Simulation summary

| Crystal | Symmetry | Method | Result | measured |
|---|---|---|---|---|
| orthorhombic FeF₂ | Pbcn | r2SCAN+U shifted to the HSE06 gap | refractive index in the long-wavelength limit 1.54; high-frequency dielectric constant 2.38; refractive index at 589 nm 1.56; birefringence in the long-wavelength limit 0.019; Δn at 589 nm 0.020; Abbe number Vd 58 | FeF2 (tetragonal, P42/mnm): refractive index = 1.524 (single crystal, at 589 nm, along c, 298 K) |
| Ca2La3Pd2 | C2/m | r²SCAN | C44 21.7 GPa; C55 13.4 GPa; C66 18.8 GPa; C15 4.9 GPa; C25 -0.2 GPa; C35 4.6 GPa | - |